Simulation summary

formula & case & theory & remark & result \\
\hline
α-cristobalite SiO2(101) with 4.9 single silanols per nm² & C atom (in C12H29HfO4; bonded to 3 H and C; one of 8 alike) of reacted Hf(OiPr)4 (turned into C12H29HfO4 (with H from the slab, on O)), coverage 0.61 per nm² & HSE06 ΔSCF on r²SCAN+rVV10 geometries & not checked against measurements; other products may be lower & core-level C 1s binding-energy shift (relative to C bonded to 3 H and C in gaseous Hf(OiPr)4) -0.31 eV \\
Ru(0001), with a quarter layer of O in hcp hollows (2×2) & C atom (in C7H9; bonded to H and 2 C, and to Ru of the surface; C-C 1.43 to 1.45 Å, C-surface Ru 2.23 Å; one of 3 alike) of the adsorbed product of the step Ru(EtCp)2 → Ru(EtCp)* + EtCp*, coverage 0.99 per nm² & PBEsol ΔSCF on r²SCAN+rVV10 geometries & not checked against measurements; the product may have lower forms & core-level C 1s binding-energy shift (relative to C bonded to H, 2 C and Ru in gaseous Ru(EtCp)2, 1.43, 1.43 and 2.18 Å from its heavy neighbours, after adding the adsorbate-free surface's work function) -0.39 eV \\
bare bixbyite In2O3(111) & C atom (in C2H3O2; bonded to 2 O and C) of reacted acetic acid (split into C2H3O2 (on In) and H (on O)), coverage 0.56 per nm² & HSE06 ΔSCF on r²SCAN+rVV10 geometries & not checked against measurements; other products may be lower; less sure, as electrons probably drifted into a level that the hole pulls down & core-level C 1s binding-energy shift (relative to C bonded to 2 O and C in gaseous AcOH) -1.27 eV \\
clean Ir(111) & C atom (in C9H15Pt; bonded to 2 H and C, and to Ir of the surface) of the adsorbed product of the step Pt(MeCp)Me3 → C9H15Pt* + H* (Pt(MeCp)Me3 dissociates at a C-H bond of the ring's methyl), coverage 0.98 per nm² & PBEsol ΔSCF on r²SCAN+rVV10 geometries & not checked against measurements; the product may have lower forms & core-level C 1s binding-energy shift (relative to C bonded to 3 H and C in gaseous Pt(MeCp)Me3, after adding the adsorbate-free surface's work function) -1.29 eV \\